Formula, Symmetry, System, Functional, Remark, Result
pyrite-type CdS2, Pa-3, interstitial H, HSE06, -, trap level Et − Ev (+1/−1) 0.57 eV; trap depth Ec − Et (+1/−1) 1.63 eV
CuIn0.875B0.125S2, I-42d, configurationally random alloy, r2SCAN, -, heat of mixing 25.5 meV atom⁻¹; ΔH_mix/[x(1 − x)] 0.933 eV per shared site; density 4.70 g/cm³; volume in excess of the Vegard's law prediction 0.3 %
Cu2InO4(101) surface, I41/a, "top layer O, then InO", r2SCAN, -, workfunction 5.5 eV
bixbyite O3Y2, -, H-Ge pair (H_i–Ge_Y), HSE06, some electrons of Ge_Y–H_i(-4) may be the host's own; some electrons of Ge_Y(-3) may be the host's own, binding energy (isolated defects minus complex) for Ge_Y^-3 + H_i^-1 ⇌ (Ge_Y-H_i)^-4 -0.70 eV
S2Sc4Se, R-3m, dilute Bi impurity, r2SCAN, it replaces Se; with a chemical potential of -3.82 eV for the replaced atom, enthalpy of dissolution of the solute from its elemental form -1.03 eV
beta-N4Si3, -, P-O pair (P_Si–O_N), HSE06, shallow levels aren't counted, highest thermodynamically stable charge state 2 e
TaPtS5, Cmcm, -, r²SCAN+rVV10, -, volume per atom 20 Å³/atom
CaMgNi4, F-43m, "(100) surface, ending in Ca over 2 Ni", r2SCAN, -, workfunction 2.4 eV